Calculated properties

When RbVWO6 (P312) is calculated with r2SCAN meta-GGA, the cohesive energy with spin-orbit coupling is 5.69 eV/atom.
We ran r2SCAN+rVV10 on OsNaCl$_6$ (#148) and found that its cohesive energy with spin-orbit coupling is 3.18 eV/atom.
When PtLiKCl$_6$ (#149) is calculated with r2SCAN+rVV10, the cohesive energy with spin-orbit coupling is 3.14 eV/atom.
We ran r2SCAN meta-GGA on Rb2KOsO4 (I4/mmm) and found that its cohesive energy with spin-orbit coupling is 4.20 eV/atom.
We ran r2SCAN+rVV10 on C$_{10}$H$_{12}$O$_2$S$_4$W (#2) and found that its cohesive energy with spin-orbit coupling is 4.73 eV/atom.
When Pt$_2$CuK$_2$O$_6$ (#12) is calculated with r2SCAN meta-GGA, the cohesive energy with spin-orbit coupling is 4.05 eV/atom.
When Sc2W3O12 (Pbcn) is calculated with r2SCAN meta-GGA, the cohesive energy with spin-orbit coupling is 6.60 eV/atom.
We ran r2SCAN meta-GGA on HfKF$_5$ (#71) and found that its cohesive energy with spin-orbit coupling is 5.40 eV/atom.